Simulation summary

MACE-MPA-0 (machine-learned potential) predicts that Ti$_3$MoSi$_2$ (Fmm2, orthorhombic) (ε_[010] = -1%, uniaxial) has a strain energy per atom of 1.006 meV atom⁻¹ and a stress along the uniaxial loading direction (positive for tension) of -2.187 GPa. CHGNet 0.3.0 (machine-learned potential) gives Cs2NaRhF6 (Fm-3m) (+4.5% biaxial strain in the (001) plane, other dimensions held) a strain energy per atom of 12.53 meV atom⁻¹ and a mean in-plane normal stress in the tension-positive convention of 2.308 GPa. r2SCAN predicts that ordered Zr$_{0.5}$Ti$_{0.5}$O$_2$ (C2, monoclinic) (+3% biaxial strain in (001), no Poisson relaxation) has a strain energy per atom of 23.22 meV atom⁻¹ and a mean in-plane normal stress in the tension-positive convention of 8.720 GPa. PET-OMAD-S (machine-learned potential) predicts that theta-Al$_2$O$_3$ (C2/m, monoclinic) (ε_[100] = +0.8%, uniaxial) has a strain energy per atom of 0.355 meV atom⁻¹ and a stress along the uniaxial loading direction (positive for tension) of 1.477 GPa. r2SCAN predicts that HgTe (F$\bar{4}$3m, cubic) (ε_[111] = +1%, uniaxial) has a strain energy per atom of 0.558 meV atom⁻¹ and a stress along the uniaxial loading direction (positive for tension) of 0.515 GPa. rev-vdW-DF2 predicts that Cs2NaIrCl6 (Fm-3m) (+0.8% uniaxial strain along [110]) has a strain energy per atom of -1.092 meV atom⁻¹ and a stress along the uniaxial loading direction (positive for tension) of 0.314 GPa. vdW-DF-cx gives 3R-WS$_2$ (+4.5% shear deformation between [11$\bar{2}$0] and [0001]) a strain energy per atom of 2.424 meV atom⁻¹ and a stress in shear of 0.948 GPa. HSE06 predicts that Heusler MnCo$_2$Sn (+3.38% shear deformation between [110] and [001]) (remark: doubtful) has a strain energy per atom of 4.868 meV atom⁻¹ and a stress in shear of 3.115 GPa. MS0 predicts that trigonal InGaAl4P6 (P3m1, trigonal) (-3% (0001) biaxial strain) has a strain energy per atom of 23.89 meV atom⁻¹ and a mean in-plane normal stress in the tension-positive convention of -6.297 GPa. PBEsol predicts that ordered Sc$_{0.5}$Al$_{0.5}$N (P3m1, trigonal) ((11$\bar{2}$0) plane strained biaxially by -1%) has a strain energy per atom of 1.772 meV atom⁻¹ and a mean in-plane normal stress in the tension-positive convention of -2.163 GPa. PET-OMAD-S (machine-learned potential) predicts that Pb2Sn2Se2TeS (Cm) (+1.6% uniaxial strain along [010]) has a strain energy per atom of 0.937 meV atom⁻¹ and a stress along the uniaxial loading direction (positive for tension) of 0.664 GPa. PBEsol gives Cs$_2$MgI$_2$Cl$_2$ (I4/mmm, tetragonal) (ε_[100] = -1.5%, uniaxial) a strain energy per atom of 0.616 meV atom⁻¹ and a stress along the uniaxial loading direction (positive for tension) of -0.351 GPa. PBEsol predicts that xenotime-type LuPO$_4$ (uniaxial ε_[001] = +3%, ε$_⊥$ = 0) has a strain energy per atom of 11.35 meV atom⁻¹ and a stress along the uniaxial loading direction (positive for tension) of 10.18 GPa. revPBE0 predicts that NbAs (I4$_1$md, tetragonal) (+1.8% shear deformation between [100] and [001]) has a strain energy per atom of 0.316 meV atom⁻¹ and a stress in shear of 1.186 GPa. SevenNet-0 (machine-learned potential) predicts that ScMo$_5$ (C2/m, monoclinic) ((001) plane strained biaxially by -0.75%) has a strain energy per atom of 0.615 meV atom⁻¹ and a mean in-plane normal stress in the tension-positive convention of -0.721 GPa. SevenNet-0 (machine-learned potential) gives rhombohedral barium hexafluorostannate (R-3m, No. 166) (+2% [11-20] uniaxial strain, lateral dimensions fixed) a strain energy per atom of 1.282 meV atom⁻¹ and a stress along the uniaxial loading direction (positive for tension) of 1.215 GPa. LDA gives CaMg$_2$Sb$_2$ (P$\bar{3}$m1, trigonal) ((0001) plane strained biaxially by +2%) a strain energy per atom of 6.045 meV atom⁻¹ and a mean in-plane normal stress in the tension-positive convention of 1.948 GPa. optB88-vdW gives CuBC$_4$N$_4$ (P$\bar{4}$3m, cubic) (uniaxial ε_[001] = -4.5%, ε$_⊥$ = 0) a strain energy per atom of 7.618 meV atom⁻¹ and a stress along the uniaxial loading direction (positive for tension) of -3.394 GPa. PET-MAD-S 1.6 (machine-learned potential) predicts that ordered Si$_{1.5}$Ge$_{0.5}$C$_3$ (Cm, monoclinic) ((100) plane strained biaxially by -1.5%) has a strain energy per atom of 7.597 meV atom⁻¹ and a mean in-plane normal stress in the tension-positive convention of -8.324 GPa. PET-OMat-S+D3(BJ) (machine-learned potential) predicts that CaO$_2$ (Pna2$_1$, orthorhombic) (-3% biaxial strain in (001), no Poisson relaxation) has a strain energy per atom of 16.60 meV atom⁻¹ and a mean in-plane normal stress in the tension-positive convention of -7.515 GPa. PBEsol gives Ag$_2$AlBS$_4$ (I$\bar{4}$, tetragonal) ((001) plane strained biaxially by +1.5%) a strain energy per atom of 2.077 meV atom⁻¹ and a mean in-plane normal stress in the tension-positive convention of 1.207 GPa. PBEsol predicts that Na$_2$LaO$_6$I (R$\bar{3}$, rhombohedral) ((11$\bar{2}$0) plane strained biaxially by +2%) has a strain energy per atom of 5.517 meV atom⁻¹ and a mean in-plane normal stress in the tension-positive convention of 3.064 GPa. r2SCAN predicts that half-Heusler NbRhSn (ε_[111] = +0.75%, uniaxial) has a strain energy per atom of 0.608 meV atom⁻¹ and a stress along the uniaxial loading direction (positive for tension) of 1.423 GPa. PBEsol predicts that cubic AlN (F$\bar{4}$3m, cubic) (+3% biaxial strain in (001), no Poisson relaxation) has a strain energy per atom of 24.44 meV atom⁻¹ and a mean in-plane normal stress in the tension-positive convention of 11.89 GPa. PBEsol gives YSH (P63/mmc) (+1% biaxial strain in the (11-20) plane) a strain energy per atom of 1.943 meV atom⁻¹ and a mean in-plane normal stress in the tension-positive convention of 2.097 GPa. r2SCAN+rVV10 predicts that RbPtO$_6$Cl (P312, trigonal) (ε_[0001] = +1%, uniaxial) has a strain energy per atom of 0.307 meV atom⁻¹ and a stress along the uniaxial loading direction (positive for tension) of 0.689 GPa. r2SCAN predicts that CuCdGaS$_3$ (Cm, monoclinic) ((001) plane strained biaxially by +3%) has a strain energy per atom of 10.70 meV atom⁻¹ and a mean in-plane normal stress in the tension-positive convention of 2.718 GPa. WC predicts that Si$_7$C (Pmm2, orthorhombic) (ε_[100] = -2.4%, uniaxial) has a strain energy per atom of 4.778 meV atom⁻¹ and a stress along the uniaxial loading direction (positive for tension) of -3.721 GPa. PET-MAD-S 1.6+D3(BJ) (machine-learned potential) gives Sn$_3$SeS$_5$ (P3m1, trigonal) (+1.5% biaxial strain in (0001), no Poisson relaxation) a strain energy per atom of 5.417 meV atom⁻¹ and a mean in-plane normal stress in the tension-positive convention of 2.395 GPa. r2SCAN predicts that GaNbO$_4$ (C2/m, monoclinic) ((010) plane strained biaxially by +3%) has a strain energy per atom of 19.47 meV atom⁻¹ and a mean in-plane normal stress in the tension-positive convention of 7.688 GPa. r2SCAN predicts that hexagonal ZnTe (P6$_3$mc, hexagonal) (uniaxial ε_[0001] = +4.5%, ε$_⊥$ = 0) has a strain energy per atom of 16.29 meV atom⁻¹ and a stress along the uniaxial loading direction (positive for tension) of 4.034 GPa. r2SCAN predicts that Pb$_4$SSe$_2$Te (P4/mmm, tetragonal) ((001) plane strained biaxially by -1%) has a strain energy per atom of 2.650 meV atom⁻¹ and a mean in-plane normal stress in the tension-positive convention of -1.444 GPa.